Simulation summary

TaTi6 (space group I4/mmm) was studied in DFT-r2SCAN, where its ρ equals 6.413 g/cm^3, its mean nearest-neighbor separation equals 2.818 angstrom, its unit-cell parameter a equals 3.398 angstrom, its unit-cell parameter c equals 21.00 angstrom and its average Ti-site bond length (8 nearest neighbors) equals 2.836 angstrom.
As measured, RhAs (cherepanovite, Pnma) has a density of 9.72 g/cm³. RhAs (space group P6_3/mmc) was studied in DFT-PBEsol, where its ρ equals 9.297 g/cm^3, its mean nearest-neighbor separation equals 2.519 angstrom, its unit-cell parameter a equals 3.675 angstrom, its unit-cell parameter c equals 5.430 angstrom and its average Rh-site bond length (8 nearest neighbors) equals 2.568 angstrom.
Zn2Co5Fe (space group I4/mmm) was studied in DFT-PBEsol, where its ρ equals 9.020 g/cm^3, its mean nearest-neighbor separation equals 2.408 angstrom, its unit-cell parameter a equals 3.928 angstrom, its unit-cell parameter c equals 11.49 angstrom and its average Zn-site bond length (8 nearest neighbors) equals 2.485 angstrom.
PtRuCr2 (space group Pmmm) was studied in DFT-r2SCAN, where its ρ equals 12.86 g/cm^3, its mean nearest-neighbor separation equals 2.623 angstrom, its unit-cell parameter a equals 3.669 angstrom, its b-axis lattice constant equals 3.751 angstrom, its unit-cell parameter c equals 3.756 angstrom and its average Cr-site bond length (12 nearest neighbors) equals 2.634 angstrom.
Pt4MnSc (space group F-43m) was studied in DFT-r2SCAN, where its ρ equals 14.27 g/cm^3, its mean nearest-neighbor separation equals 2.772 angstrom, its unit-cell parameter a equals 7.427 angstrom and its average Pt-site bond length (6 nearest neighbors) equals 2.626 angstrom.
C20H8Br2Mn2O8S2 (space group P-1) was studied in r2SCAN+rVV10, where its ρ equals 2.162 g/cm^3, its mean nearest-neighbor separation equals 1.241 angstrom, its unit-cell parameter a equals 8.189 angstrom, its b-axis lattice constant equals 8.751 angstrom, its unit-cell parameter c equals 9.294 angstrom and its average Br-site bond length (first coordination sphere) equals 1.903 angstrom.
AlInS2 (space group R3m) was studied in DFT-HSE06, where its ρ equals 4.259 g/cm^3, its mean nearest-neighbor separation equals 2.605 angstrom, its unit-cell parameter a equals 3.527 angstrom, its unit-cell parameter c equals 22.36 angstrom and its average Al-site bond length (6 nearest neighbors) equals 2.423 angstrom.
InB4N5 (space group I-4) was studied in DFT-PBEsol, where its ρ equals 5.189 g/cm^3, its mean nearest-neighbor separation equals 1.624 angstrom, its unit-cell parameter a equals 6.084 angstrom, its unit-cell parameter c equals 3.944 angstrom and its average In-site bond length (4 nearest neighbors) equals 2.026 angstrom.
Ag4Co2NbTa (space group P-4m2) was studied in DFT-r2SCAN, where its ρ equals 11.21 g/cm^3, its mean nearest-neighbor separation equals 2.752 angstrom, its unit-cell parameter a equals 4.004 angstrom, its unit-cell parameter c equals 7.604 angstrom and its average Ag-site bond length (12 nearest neighbors) equals 2.784 angstrom.
Within DFT-r2SCAN, TlAs2 (space group P6/mmm) is found to have a ρ of 8.495 g/cm^3, a mean nearest-neighbor separation of 2.989 angstrom, a unit-cell parameter a of 5.047 angstrom, a unit-cell parameter c of 3.139 angstrom and an average As-site bond length (11 nearest neighbors) of 3.171 angstrom.
InRuF6 (space group R-3m) was studied in DFT-r2SCAN (remark: not the ground state), where its ρ equals 4.491 g/cm^3, its mean nearest-neighbor separation equals 1.998 angstrom, its unit-cell parameter a equals 7.535 angstrom, its unit-cell parameter c equals 7.442 angstrom and its average In-site bond length (12 nearest neighbors) equals 2.927 angstrom.
Within DFT-r2SCAN, Au3BiS4 (space group C2/m) is found to have a ρ of 8.882 g/cm^3, a mean nearest-neighbor separation of 2.481 angstrom, a unit-cell parameter a of 10.07 angstrom, a b-axis lattice constant of 8.029 angstrom, a unit-cell parameter c of 4.295 angstrom and a β (conventional cell) of 92.00 deg.
Within DFT-r2SCAN, Bi2AuCuAg4Te8 (space group I-4m2) is found to have a ρ of 7.621 g/cm^3, a mean nearest-neighbor separation of 2.808 angstrom, a unit-cell parameter a of 8.736 angstrom, a unit-cell parameter c of 12.17 angstrom and an average Bi-site bond length (4 nearest neighbors) of 3.025 angstrom.
Ti6ZnGa (space group Pm-3) (+4.5% biaxial strain in the (001) plane) was studied in DFT-r2SCAN, where its ρ equals 5.114 g/cm^3, its mean nearest-neighbor separation equals 2.624 angstrom, its shortest Zn–neighbor distance in the first coordination shell equals 2.798 angstrom, its longest Zn bond length in the first coordination shell equals 2.942 angstrom and its lattice strain perpendicular to the (001) planes equals -2.269 %.
Within DFT-r2SCAN, MgTaRu2 (space group Fm-3m) is found to have a ρ of 11.22 g/cm^3, a mean nearest-neighbor separation of 2.695 angstrom, a unit-cell parameter a of 6.224 angstrom and an average Ru-site bond length (8 nearest neighbors) of 2.695 angstrom.
Within rev-vdW-DF2, MnTa2S2Se4 (space group P3m1) (collinear AFM, moments changing sign from one (10-10) plane to the next) is found to have a ρ of 7.207 g/cm^3 and a mean nearest-neighbor separation of 2.510 angstrom.
Within DFT-r2SCAN, AlAg8 (space group I4/mmm) is found to have a ρ of 9.650 g/cm^3, a mean nearest-neighbor separation of 2.844 angstrom, a unit-cell parameter a of 8.635 angstrom, a unit-cell parameter c of 4.107 angstrom and an average Al-site bond length (12 nearest neighbors) of 2.863 angstrom.
Within DFT-r2SCAN, Sr2WInO6 (space group Fm-3m) is found to have a ρ of 6.993 g/cm^3, a mean nearest-neighbor separation of 2.160 angstrom, a unit-cell parameter a of 8.150 angstrom and an average Sr-site bond length (12 nearest neighbors) of 2.882 angstrom.
InAl2Fe9 (space group P-3m1) was studied in DFT-r2SCAN, where its ρ equals 7.317 g/cm^3, its mean nearest-neighbor separation equals 2.576 angstrom, its unit-cell parameter a equals 5.243 angstrom, its unit-cell parameter c equals 6.401 angstrom and its average In-site bond length (12 nearest neighbors) equals 2.645 angstrom.
Within HSE06+D3, GaAlS2 (space group Cm) is found to have a ρ of 3.016 g/cm^3, a mean nearest-neighbor separation of 2.299 angstrom, a unit-cell parameter a of 6.201 angstrom, a b-axis lattice constant of 10.74 angstrom, a unit-cell parameter c of 8.240 angstrom and a β (conventional cell) of 104.5 deg.
Within DFT-HSE06, AlNaS2 (space group I-42d) is found to have a ρ of 2.088 g/cm^3, a mean nearest-neighbor separation of 2.387 angstrom, a unit-cell parameter a of 6.252 angstrom, a unit-cell parameter c of 9.285 angstrom and an average Na-site bond length (4 nearest neighbors) of 2.784 angstrom.
In the lab, In2NiS4 (inverse spinel, Fd-3m) shows a density of 4.8 g/cm³. Within DFT-PBEsol, In2NiS4 (space group I-4) is found to have a ρ of 4.420 g/cm^3, a mean nearest-neighbor separation of 2.292 angstrom, a unit-cell parameter a of 5.310 angstrom, a unit-cell parameter c of 11.10 angstrom and an average Ni-site bond length (4 nearest neighbors) of 2.216 angstrom.
Within DFT-r2SCAN, PtCoMnMg (space group F-43m) is found to have a ρ of 9.775 g/cm^3, a mean nearest-neighbor separation of 2.639 angstrom, a unit-cell parameter a of 6.095 angstrom and an average Co-site bond length (8 nearest neighbors) of 2.639 angstrom.
Within DFT-r2SCAN, HgCu2SiSeTe3 (space group Cm) is found to have a ρ of 6.376 g/cm^3, a mean nearest-neighbor separation of 2.494 angstrom, a unit-cell parameter a of 8.560 angstrom, a b-axis lattice constant of 8.587 angstrom, a unit-cell parameter c of 7.162 angstrom and a β (conventional cell) of 126.0 deg.
Pd2CoMn3 (space group P4/mmm) was studied in DFT-PBEsol, where its ρ equals 9.024 g/cm^3, its mean nearest-neighbor separation equals 2.566 angstrom, its unit-cell parameter a equals 2.944 angstrom, its unit-cell parameter c equals 9.270 angstrom and its average Co-site bond length (8 nearest neighbors) equals 2.489 angstrom.
Bi2Ga7 (space group P-31m) was studied in DFT-r2SCAN, where its ρ equals 7.590 g/cm^3, its mean nearest-neighbor separation equals 2.901 angstrom, its unit-cell parameter a equals 5.649 angstrom, its unit-cell parameter c equals 7.174 angstrom and its average Ga-site bond length (12 nearest neighbors) equals 3.136 angstrom.
As measured, Ta (Im-3m) has a density of 16.654 g/cm³ (at STP). Within DFT-PBEsol, face-centered cubic Ta is found to have a ρ of 16.50 g/cm^3, a mean nearest-neighbor separation of 2.953 angstrom, a unit-cell parameter a of 4.177 angstrom and an average Ta-site bond length (12 nearest neighbors) of 2.953 angstrom.
HgMgCa2As4 (space group I-4m2) was studied in DFT-r2SCAN, where its ρ equals 5.528 g/cm^3, its mean nearest-neighbor separation equals 2.857 angstrom, its unit-cell parameter a equals 4.086 angstrom, its unit-cell parameter c equals 21.76 angstrom and its average Ca-site bond length (8 nearest neighbors) equals 3.127 angstrom.
Within DFT-r2SCAN, Bi2SbS2 (space group C2/m) is found to have a ρ of 6.889 g/cm^3, a mean nearest-neighbor separation of 2.638 angstrom, a unit-cell parameter a of 11.63 angstrom, a b-axis lattice constant of 4.198 angstrom, a unit-cell parameter c of 13.00 angstrom and a β (conventional cell) of 113.5 deg.
CoCu2S3 (space group Pmmn) was studied in DFT-r2SCAN, where its ρ equals 4.368 g/cm^3, its mean nearest-neighbor separation equals 2.148 angstrom, its unit-cell parameter a equals 3.746 angstrom, its b-axis lattice constant equals 11.22 angstrom, its unit-cell parameter c equals 5.102 angstrom and its average S-site bond length (4 nearest neighbors) equals 2.222 angstrom.
Zn4SnSeTe4 (space group I4/mmm) was studied in DFT-r2SCAN, where its ρ equals 6.665 g/cm^3, its mean nearest-neighbor separation equals 2.853 angstrom, its unit-cell parameter a equals 4.074 angstrom, its unit-cell parameter c equals 29.11 angstrom and its average Zn-site bond length (6 nearest neighbors) equals 2.885 angstrom.
SnCoSm (space group P4/nmm) was studied in DFT-PBEsol, where its ρ equals 8.245 g/cm^3, its mean nearest-neighbor separation equals 2.724 angstrom, its unit-cell parameter a equals 4.405 angstrom, its unit-cell parameter c equals 6.807 angstrom and its average Sn-site bond length (4 nearest neighbors) equals 2.565 angstrom.